Calculated properties

We ran optB88-vdW//rev-vdW-DF2 on Mo(N(CH3)2)4 adsorbed on Mo(110) precovered with 3.4 N(CH3)2 per nm² (1.75 nm² cell) (remark: the same calculation in rev-vdW-DF2 missed its lab check on clean surfaces) and found that its adsorption energy E_ads (negative = bound) is -0.92 eV.
When a surface Ti atom (bonded to 8 Si, and to N of the adsorbate; 0.1 Å below the adsorbate-free surface's top heavy atom) beside reacted NO (split into N (on Si and Ti) and O (on Si and Ti)) on bare C54-TiSi2(001) (coverage 0.64 per nm²) is calculated with r2SCAN+rVV10 (remark: the thin slab distorts; the surface is metastable, as it has a lower form; other products may be lower), the shortest Ti–Si bond length is 2.49 Å, the max. Ti-Si bond distance is 2.82 Å and the Ti–N(ads) bond length is 2.46 Å.
When β-Ga2O3:Zr (C2/m) with [Zr] = 1.6×10²¹ cm⁻³ (4.17% of the Ga sites) (periodically repeated neutral dopants, site with 6 O neighbors and point symmetry m, r2SCAN lattice constants of the pristine host, no SOC) is calculated with HSE06 on r2SCAN geometries (remark: this method missed its lab check), the optical band gap widening of the undoped host with the same number of electrons in the rigid-band model is 1.395 eV, the electron optical mass (pristine host, rigid-band model, same carrier concentration) is 0.466 m_e and the unscreened Drude plasma frequency of the pure host with equivalent rigid-band electron doping is 2.17 eV.
When the reaction Hf(NEtMe)4 → C12H31HfN4* + H* (by C-H scission; Hf(NEtMe)4 = tetrakis(ethylmethylamido)hafnium) on clean ruthenium (0001) surface (lateral cell area 1.01 nm², under 10 Pa of gas) is calculated with transition-state theory on r2SCAN+rVV10 (remark: this method missed its lab check on sticking probabilities; crowded by its periodic images), the Arrhenius parameter E_a for the rate constant from the adsorbed state at 250 °C is 0.29 eV, the log10 of the attempt frequency for reaction from the adsorbed state in s⁻¹ at 250 °C is 13.1, the lg(k/s⁻¹) for the reaction starting from the adsorbed state, 250 °C is 10.3, the log10 of the reverse rate constant in s⁻¹ at 250 °C is 3.8 and the log10 of the reactive sticking coefficient at 250 °C is 0.0.
We ran r2SCAN ΔSCF on the O atom (of those within 4 Å) whose 1s level changes most at interstitial H (charge -1) in a-In-Ga-O (cation ratio In:Ga = 2:1) (remark: not checked against measurements; a learned potential made the glass; without the cell's charged background, about 0.2 eV higher per unit of positive charge; some sites include a lasting rearrangement of the glass; most sites probably have a lower form) and found that its avg. ΔBE(O 1s) (8 sites, vs. mean O BE of the defect-free film) is -0.41 eV, its lowest O 1s core-level shift among 8 sites, relative to the mean O 1s binding energy of the defect-free film is -0.88 eV and its XPS binding-energy shift of O 1s from the oxygen average in the defect-free film (highest value among 8 sites) is 0.08 eV.
When HBr-adsorbed bixbyite In2O3(111) (3.4 HBr/nm², initially bare) (surface unit cell of 1.78 nm²) is calculated with r2SCAN+rVV10, the mean net atomic charge (Bader) before modification, surface O that gains 1 added H neighbors is -1.25 e, the Q_Bader (mean, after modification) of surface O bonded to 1 added H is -1.28 e, the starting mean length of the surviving O–In back bonds at surface O to which 1 added H will be bonded is 2.137 Å and the post-modification average O–In back-bond distance (unbroken bonds) at surface O sites with 1 added H is 2.265 Å.
When the reaction O-Hf(OEt)3* + H2O → O-Hf(OH)(OEt)2* + EtOH (co-reactant's ligand exchange; following O-H* + Hf(OEt)4 → O-Hf(OEt)3* + EtOH; the grafted Hf is bonded to one O and one OH of the surface) on alpha-cristobalite SiO2 (101) surface, single silanol coverage 4.9 /nm² (surface cell area 1.63 nm²) is calculated with transition-state theory on ωB97M-V//r2SCAN+rVV10 (remark: r2SCAN+rVV10 missed its lab check on barriers; the products lie above the transition state), the decadic logarithm of the rate per available site in 1/s, from the gas phase over the barrier, at 1 Torr and 300 °C is 4.7, the decadic logarithm of the rate per available site in 1/s, from the gas phase over the barrier, at 1 Torr and 400 °C is 4.2, the log₁₀ of the first-order rate constant for reaction from the adsorbed state, in s⁻¹, at 100 °C is 7.1, the log₁₀ of the first-order rate constant for reaction from the adsorbed state, in s⁻¹, at 200 °C is 8.2, the log₁₀ of the first-order rate constant for reaction from the adsorbed state, in s⁻¹, at 300 °C is 9.0 and the log₁₀ of the first-order rate constant for reaction from the adsorbed state, in s⁻¹, at 400 °C is 9.5.
We ran r2SCAN meta-GGA on S-doped Σ9 (221)[1-10] symmetric tilt grain boundary of fcc Ag (lowest-energy interstitial site, one solute atom per 0.76 nm²) (remark: this method missed its lab check) and found that its solute binding energy relative to a substitutional site in bulk Ag, negative if bound is -0.20 eV.
We ran r2SCAN+rVV10//rev-vdW-DF2 on the surface step Al(Me-amd)(C2H5)* → Al(C2H5)* + Me-amd* on the Al/Co-terminated CoAl(110) surface (Me-amd: N,N'-dimethylacetamidinate) (remark: the same calculation in rev-vdW-DF2 missed its lab check; the slab's lower magnetic state isn't used) and found that its activation energy from the adsorbed reactant is 0.17 eV.
When an O atom (bonded to 2 In and 1 Ga; 2.33 Å from the defect) at an O vacancy holding two H (charge +2; as one H on metal and a hydroxyl; the missing O was bonded to 3 In and 1 Zn; nearest metals In at 1.8 Å, Zn at 2.0 Å, In at 2.4 Å, In at 2.6 Å and Ga at 3.5 Å) in non-crystalline InGaZnO4 is calculated with LAK on r2SCAN geometries (remark: such values missed their lab check; a learned potential made the glass; includes a lasting rearrangement of the glass), the nuclear quadrupole coupling constant C_Q of ¹⁷O is 6.05 MHz.
We ran optB88-vdW//rev-vdW-DF2 on the reaction AlH3(N(CH3)3)* → AlH2(N(CH3)3)* + H* on Al/Sc-terminated Al3Sc(111) precovered with 6.9 Cl per nm² (1.16 nm² surface supercell) (remark: the same calculation in rev-vdW-DF2 missed its lab check on clean surfaces' barriers; an adsorbed state may be short-lived; it may split as it lands) and found that its activation energy from the adsorbed reactant is 0.30 eV.
When zinc blende ZnO doped with 4.17% Cd on the cation sites (zero pressure, one Zn46Cd2O48 SQS) is calculated with DFT (PBEsol) (remark: not checked against measurements), the energy relative to the wurtzite phase is 14.2 meV per formula unit.
When the 90° Shockley partial on (0001) in carborundum [P6_3mc] (4H polytype, Burgers vector 1/3⟨1-100⟩, line along ⟨11-20⟩, glide plane (0001), core structure: glide set, with the single-period reconstruction, dipole array with cores 19 Å apart) is calculated with dielectric-dependent r2SCAN hybrid on r2SCAN geometries (remark: the same calculation in HSE06 missed its lab check), the highest occupied electronic state of the two cores, referenced to the bulk valence band edge (bulk E_g = 3.51 eV) is 0.52 eV and the E_LUMO − E_VBM(bulk), lowest over both cores (bulk E_g = 3.51 eV) is 2.94 eV.
We ran DFT (PBEsol) on a single ruthenium adatom on titanium (0001) subjected to 3% in-plane biaxial compression (remark: not checked against measurements; probably depends on the cell's size; the clean slab's structure differs between functionals) and found that its E_d (hopping, easiest direction) is 0.357 eV.
We ran HSE06-D3(BJ)//r2SCAN+rVV10 on a full inhibitor layer of (dimethylamino)trimethylsilane (bound by SiMe3(NMe2) + H* → SiC3H9* + C2H7N) on dimerized Ge(100)-(2×1) surface saturated with one H atom per dimer atom (1.28 nm² supercell, coverage of 3.1 molecules/nm²) (remark: r2SCAN+rVV10 missed its lab check on layers' densities and losses; the full layer is unfavourable at 200 °C and 100 Pa; this layer may not form) and found that its mean reaction energy, ΔE_rxn, per molecule is -0.15 eV and its ΔE_r of re-attaching the weakest-held molecule is 0.16 eV.
We ran r2SCAN+rVV10 on monoclinic (P21/c) ZrO2 with Y on 3.12% of the cation sites, Ga on 3.12% of the cation sites and compensating vacancies on 1.56% of the O sites (stress-free, one quasi-random Zr30YGaO63 cell) and found that its orientationally averaged static dielectric constant, clamped cell is 19.7, its minimum principal value of the static relative permittivity tensor at fixed strain is 16.8, its middle eigenvalue of the static dielectric tensor at fixed strain is 20.5 and its maximum principal value of the clamped static dielectric tensor (constant strain) is 21.7.